Computed values

Formula & Space group & Functional & Maximum ρλ over the transport axes [×10⁻¹⁶ Ω m²] \\
\hline
CaIn4SnSe8 (calcium indium tin selenide) & R3m, rhombohedral & r²SCAN+rVV10 & 73.7 \\